First-principles data

With r²SCAN, we obtain for Cu₄In₄Se₇S (Imm2, #44) an average volume per atom of 24.1 Å³ per atom.

Calculations on PdAgCuS₄ (Imma, #74) (under an applied pressure of 6 GPa) with HSE06 yield a calculated electronic band gap of 0.00 eV.